hybrid DFT (HSE06) predicts that Br on C's site in B4C (Cm) (on the 2a site with 4 B neighbours at a mean 1.56 Å) (remark: this charge state isn't settled) has a closest bromine–boron distance, charge state -2 of 1.94 Å, a magnitude of the Br displacement from its lattice site for defect charge -2 of 0.41 Å, a closest bromine–boron distance, charge state -3 of 1.94 Å and a magnitude of the Br displacement from its lattice site for defect charge -3 of 0.42 Å.